Simulation summary

Calculations on the (100) surface of Cu3As (space group I-43d) with RPBE (remark: on (100), next to Cu) yield a barrier to splitting adsorbed O2 in RPBE of 0.23 eV and an energy of O2's fragments side by side in RPBE of -2.89 eV.
With r²SCAN+rVV10, we obtain for IrSiS (space group P21/c) a volume of 16 Å³ per atom.
Calculations on tetragonal BeBaTe2 (space group I-42d, no. 122) with DFT (r2SCAN) yield a density of 5.29 g/cm³ and a cohesive energy of 3.75 eV/atom.
Calculations on the rhombohedral Cd3OHBrCl4(0001) surface (space group R-3m, no. 166) with band alignment in G0W0 (on r²SCAN's bands) yield an ionisation energy by G0W0 of 9.82 eV and an electron affinity by G0W0 of 6.79 eV.
Calculations on Fe9Zn (space group R-3m) with DFT (r2SCAN) yield a volume of 12 Å³ per atom.
With DFT (r2SCAN), we obtain for rhombohedral VSeS (space group R3m, no. 160) a density of 4.57 g/cm³, an energy above competing phases of 64 meV/atom, a cohesive energy of 4.30 eV/atom and a states at Fermi level of 0.36 per eV per atom.
With DFT (r2SCAN), we obtain for monoclinic Th4CaN4 (space group P2/m, no. 10) a shear modulus of 63 GPa and a Young's modulus of 160 GPa.
Calculations on the rhombohedral RhY9Te8(2-1-16) surface (space group R-3, no. 148) with DFT (r2SCAN) (remark: on (2−1−16), next to Rh and Y) yield a barrier to splitting adsorbed H2 in r2SCAN of 0.15 eV, a transition-state energy for splitting H2 in r2SCAN of -0.08 eV and an energy of H2's fragments side by side in r2SCAN of -0.75 eV.